r2SCAN meta-GGA predicts that zinc hexafluorogermanate (space group R3̄) has a formation energy from the elements of -2.65 eV/atom.